Computed values

PBE run on Pb5Sn5S6Te4 [Cm], +2.4% equibiaxial strain in (100) finished: energy relative to the unstrained cell = 8.130 meV/atom, mean in-plane stress, positive in tension = 1.653 GPa
PET-OMAD-S+D3(BJ) (machine-learned potential) run on Sn5MgO6 [P4mm], (001)-plane biaxial strain: +2.25%, cell clamped out of plane finished: energy relative to the unstrained cell = 9.707 meV/atom, mean in-plane stress, positive in tension = 4.055 GPa
PET-MAD-S 1.6 (machine-learned potential) run on HgSnN2 [R3m], +1.2% uniaxial strain along [11-20] finished: energy relative to the unstrained cell = 0.628 meV/atom, uniaxial stress, positive in tension = 0.964 GPa
r2SCAN+D3(BJ) run on 2H-tin disulfide [P-3m1], -3.6% equibiaxial strain in (0001) finished: energy relative to the unstrained cell = 33.86 meV/atom, mean in-plane stress, positive in tension = -6.885 GPa
GFN1-xTB (tight binding) run on gallium nitride, +1.2% equibiaxial strain in (11-20) finished: energy relative to the unstrained cell = 2.284 meV/atom, mean in-plane stress, positive in tension = 2.317 GPa
EAM (force field) run on TaW4Mo3 [Cmmm], +2% uniaxial deformation along [010], cell otherwise fixed finished: energy relative to the unstrained cell = 8.883 meV/atom, uniaxial stress, positive in tension = 8.711 GPa
PET-OMat-S (machine-learned potential) run on Ag3Cu3Sn2 [Amm2], (010)-plane biaxial strain: +2%, cell clamped out of plane finished: energy relative to the unstrained cell = 7.570 meV/atom, mean in-plane stress, positive in tension = 3.298 GPa
PET-OMAD-S (machine-learned potential) run on theta-Al2O3 [C2/m], -0.5% uniaxial strain along [010] finished: energy relative to the unstrained cell = 0.256 meV/atom, uniaxial stress, positive in tension = -1.762 GPa
LDA run on β-Si3N4 [P63/m], +2.4% biaxial strain in the (0001) plane finished: energy relative to the unstrained cell = 19.99 meV/atom, mean in-plane stress, positive in tension = 12.98 GPa
PET-MAD-S 1.6 (machine-learned potential) run on lanthanum hexaboride [Pm-3m], -2% equibiaxial strain in (111) finished: energy relative to the unstrained cell = 6.289 meV/atom, mean in-plane stress, positive in tension = -5.021 GPa
PBEsol run on Ge2SiN4 [I-42d], +1% equibiaxial strain in (001) finished: energy relative to the unstrained cell = 1.872 meV/atom, mean in-plane stress, positive in tension = 2.892 GPa
EAM (force field) run on beta-cobalt aluminide, under uniaxial strain of +2% in the [111] direction finished: energy relative to the unstrained cell = 3.918 meV/atom, uniaxial stress, positive in tension = 5.587 GPa
MACE-MPA-0 (machine-learned potential) run on MnZnTi2O6 [R3], +0.75% shear strain between [1-100] and [11-20] finished: energy relative to the unstrained cell = 0.144 meV/atom, shear stress = 0.561 GPa
SevenNet-l3i5 (machine-learned potential) run on Mn3CoNi8 [P4/mmm], sheared by +1.12% between the [001] and [100] axes finished: energy relative to the unstrained cell = 0.480 meV/atom, shear stress = 1.223 GPa
GFN1-xTB (tight binding) run on SiSn [R3m], -1% equibiaxial strain in (0001) finished: energy relative to the unstrained cell = 1.909 meV/atom, mean in-plane stress, positive in tension = -1.127 GPa
MACE-MPA-0 (machine-learned potential) run on BaZrNi8Sn2 [Cmmm], -2.25% uniaxial deformation along [100], cell otherwise fixed finished: energy relative to the unstrained cell = 4.646 meV/atom, uniaxial stress, positive in tension = -4.315 GPa
PET-OMAD-S (machine-learned potential) run on Ga4P3Sb [Amm2], +1.5% uniaxial strain along [100], other dimensions held finished: energy relative to the unstrained cell = 1.833 meV/atom, uniaxial stress, positive in tension = 1.778 GPa
PET-OMat-S (machine-learned potential) run on GaAlSb2 [P-4m2], under uniaxial strain of +1% in the [110] direction finished: energy relative to the unstrained cell = 0.589 meV/atom, uniaxial stress, positive in tension = 0.597 GPa
LDA run on Na2TiMoO6 [R3], (0001)-plane biaxial strain: +3%, cell clamped out of plane finished: energy relative to the unstrained cell = 18.76 meV/atom, mean in-plane stress, positive in tension = 8.381 GPa
PBEsol run on MoSeTe, two-dimensional crystal, biaxial strain ε∥ = +2.4% finished: energy relative to the unstrained cell = 13.70 meV/atom, mean in-plane stress, positive in tension = 2.741 N/m
PET-OMat-S (machine-learned potential) run on In4Al2P3Sb3 [Cm], -1.5% equibiaxial strain in (001) finished: energy relative to the unstrained cell = 4.274 meV/atom, mean in-plane stress, positive in tension = -1.576 GPa
PBE run on ScInN2 [R-3m], -1.6% equibiaxial strain in (0001) finished: energy relative to the unstrained cell = 8.307 meV/atom, mean in-plane stress, positive in tension = -6.963 GPa
PBEsol+D3 run on AlCl3 [C2/m], +2% biaxial strain in the (001) plane finished: energy relative to the unstrained cell = 3.931 meV/atom, mean in-plane stress, positive in tension = 1.864 GPa
PBEsol+D3 run on CaSe2 [I4/mmm], under uniaxial strain of +2% in the [001] direction finished: energy relative to the unstrained cell = 1.496 meV/atom, uniaxial stress, positive in tension = 0.962 GPa